First-principles data

Formula & Symmetry & Method & Remark & E$_{f}$ [eV per atom] \\
\hline
Cs$_{2}$KInCl$_{6}$ & R$\bar{3}$, rhombohedral & PET-OMAD-S (machine-learned potential) & - & -1.7 \\
Mg6Au2Pd & P-3m1 & PBEsol & - & -0.4 \\
SnTiF$_{6}$ & Fm$\bar{3}$m, cubic & PBEsol & - & -3.0 \\
MnHgS2 & P3m1 & SevenNet-0 (machine-learned potential) & - & -0.3 \\
Cd3HgZn2Te3Se3 & Cm & r2SCAN+SOC & - & -0.6 \\
BaNiCu & P-6m2 & r2SCAN & - & 0.1 \\
Sc$_{2}$MgO$_{4}$ & R3m, rhombohedral & SevenNet-l3i5 (machine-learned potential) & - & -3.2 \\
ScSbS2 & C2/c & r2SCAN & - & -1.4 \\
Mg3Zn3S4Te2 & P3m1 & HSE06 & - & -1.0 \\
KNaMg$_{2}$As$_{2}$ & P4mm, tetragonal & LDA & - & -0.7 \\
LaAu$_{4}$ & I4/mmm, tetragonal & r2SCAN & - & -0.6 \\
Pb$_{6}$SSe$_{5}$ & C2/m, monoclinic & HSE06 & - & -0.6 \\
WBiO4 & Pnc2 & PBEsol & - & -1.7 \\
LaTiPd$_{2}$Zn & I$\bar{4}$m2, tetragonal & OFR2 & - & -0.6 \\
LaZrNi$_{2}$Ge$_{2}$ & P$\bar{3}$m1, trigonal & HSE06 & - & -0.9 \\
YScO$_{2}$H$_{2}$ & P$\bar{4}$m2, tetragonal & HSE06 & doubtful: it includes the strain energy of another functional's geometry & -2.3 \\
ordered CaSe$_{0.5}$Te$_{0.5}$ & R$\bar{3}$m, rhombohedral & PET-MAD-S 1.6 (machine-learned potential) & - & -2.1 \\
Ti$_{6}$Cd$_{2}$Cu & Fmmm, orthorhombic & r2SCAN & - & -0.1 \\
Ga$_{5}$Sb$_{3}$Se$_{3}$ & Pmm2, orthorhombic & PET-MAD-S 1.6 (machine-learned potential) & - & -0.4 \\
MnVF$_{6}$ & R$\bar{3}$, rhombohedral & PBEsol & - & -2.7 \\
CaB$_{2}$GeO$_{6}$ & R$\bar{3}$, rhombohedral & LDA & doubtful: it includes the strain energy of another functional's geometry & -2.7 \\
Ca2Cu3 & Immm & r2SCAN+rVV10 & - & -0.1 \\
YCuSe$_{2}$ & Pnma, orthorhombic & r2SCAN+D3(BJ)-ATM & doubtful: it includes the strain energy of another functional's geometry & -1.4 \\
NaIrSSe & R3m, rhombohedral & MACE-MPA-0 (machine-learned potential) & - & -0.5 \\
YSn3Sb4 & Pm-3m & LDA & - & -0.2 \\
TaMoN$_{2}$ & Pmn2$_{1}$, orthorhombic & HSE06 & doubtful: it includes the strain energy of another functional's geometry & -0.4 \\
AgSbSn & I4mm, tetragonal & HSE06 & doubtful: it relaxed to a cell whose proportions differ from the given one's by over 8% & 0.1 \\
RbGaBr2Cl & P-1 & r2SCAN & - & -1.6 \\
ZrSeTe & C2/m, monoclinic & rVV10 & - & -1.1 \\
barium zincate (BaZnO$_{2}$) & Cmcm, orthorhombic & r2SCAN+rVV10 & - & -2.3 \\
Cd2AgGaTe4 & I-42m & LDA & - & -0.3 \\
NiAlSb & F$\bar{4}$3m, cubic & RPA@r2SCAN & - & -0.3 \\